[r2SCAN-D4/SMD//B3LYP-D4] rupture of the Si-C bond between SiF3 and CH=CH2 by OH⁻ in water (a cluster model of low-k, pristine or post-plasma), 3 further explicit waters, etchant at 1 mol/L, associative path (remark: this method missed its lab check; the change with temperature is unreliable): decadic logarithm of the Eyring–Polanyi rate per bond in s⁻¹ at 80 °C with etchant at 1 mol dm⁻³ = -3.8
[ωB97M-V//r2SCAN+rVV10 with a CCSD(T) cluster correction] H-covered Ge(001)-2×1, reaction Si2H6(g) + H* → SiH3* + SiH4(g) (exchange with a surface group; the molecule's Si atom gives one of its own H atoms to the leaving group, and takes the surface's) at a surface Sn atom next to Ge, 2.56 nm² cell (remark: not checked against measurements): activation energy from the adsorbed state = 2.01 eV, transition state energy with respect to the isolated reactants = 1.55 eV, barrier for the back reaction of the adsorbed products = 2.30 eV, overall kinetic barrier for reaction and desorption (largest cumulative climb between any state and a later one) = 2.01 eV
[PBEsol on r2SCAN geometries] tetragonal NbAl3 (I4/mmm, tetragonal), copper diffusion via vacancies, on Al's site, paired with a vacancy of Al (remark: not checked against measurements; activation energies built on it missed their lab check): migration barrier within the (001) plane = 1.51 eV, upper bound on the migration barrier for three-dimensional diffusion = 1.51 eV, E_saddle,max (solute hops) − E_min (solute–vacancy pair) = 1.51 eV
[HSE06] cubic C (Fd-3m, cubic), Al_C-V_C, charge 0, spin 1/2, about Cs symmetry, nucleus: C with 4 C at 1.53 to 1.54 Å, 5.17 Å from the atom with the most spin, mean of 2 alike: smallest-magnitude principal value of the ¹³C hyperfine tensor = 8.76 MHz, ¹³C hyperfine principal value A2 (intermediate in magnitude) = 9.05 MHz, ¹³C hyperfine principal value Azz (largest in magnitude) = 17.7 MHz, core spin-polarisation contribution to the ¹³C Fermi contact term = -2.84 MHz
[r2SCAN ΔSCF on HSE06 geometries] non-crystalline Al2O3 layer over a non-crystalline In3GaZn2O8 underlayer, O atom (bonded to 1 Zn at 1.96 Å, 2 In at 2.10 to 2.16 Å and 1 Ga at 2.14 Å; 5.0 Å from the defect's centre; 6.8 Å into the amorphous In3GaZn2O8 from the interface) at an O vacancy (charge +2; 6.8 Å into the amorphous In3GaZn2O8 from the interface) in a stack (remark: atoms' shifts narrowly missed their lab check; one small model of the interface; includes a wider rearrangement of the stack; an unsure alignment): O 1s BE shift vs. the same atom without the defect = 1.15 eV
[HSE06 on r2SCAN geometries] AlP (space group F-43m) doped with 7.6×10²⁰ cm⁻³ S occupying 3.12% of the P sublattice, periodic array of neutral dopants, at the undoped r2SCAN lattice, no spin-orbit coupling (remark: not checked against measurements): energy shift on doping of the lowest component of the split conduction band minimum = -0.162 eV, CB-edge spectral weight in the lowest split level = 32 %, shift with doping of the next-to-lowest level of the split conduction band minimum (CBM) = -0.017 eV, spectral weight of the second-lowest level formed by splitting of the conduction band edge Ec = 67 %
[r2SCAN+rVV10] a shorted capacitor of polar (Pca21) Hf0.5Zr0.5O2 (001) between Ag(110) electrodes, 8 cation planes thick, ordered alloy, fcc Ag strained to fit the film, abrupt single-domain model, polarization counted from cubic fluorite, at the interface that the polarization points away from (remark: not checked against measurements; the electrode is strained by up to 6.8%; an electrode reconstructed; the film reconstructed here): areal density of O(film)–Ag(electrode) contacts = 8.8 per nm², length of the shortest contact between oxygen in the film and silver in the electrode = 2.18 Å, average contact length d_avg from oxygen in the film to silver in the electrode = 2.28 Å, areal density of Zr(film)–Ag(electrode) contacts = 5.0 per nm², length of the shortest contact between zirconium in the film and silver in the electrode = 3.12 Å, average contact length d_avg from zirconium in the film to silver in the electrode = 3.49 Å
[r²SCAN] Pt on Ti's site in amorphous Ru50Ti50, mean over sites (remark: not checked against measurements; a learned potential made the glass; only 1 site gave a value; sites were chosen for an easy hop of the host's atom): binding energy to a neighboring Ti vacancy (positive = attractive) = 0.16 eV, migration energy for exchange with a neighbouring Ti vacancy = 1.20 eV